{"compound": "tetragonal ordered GaP0.5Sb0.5", "space_group": "#115", "system": "(001) biaxial strain, ε = +1.2%", "method": "DFT-PBE", "lattice constant a [Å]": 4.188, "lattice constant c [Å]": 5.820, "density [g/cm³]": 4.753, "mean distance to the nearest neighbour [Å]": 2.509, "shortest distance from Sb to its first shell of neighbours [Å]": 2.640, "longest distance from Sb to its first shell of neighbours [Å]": 2.640}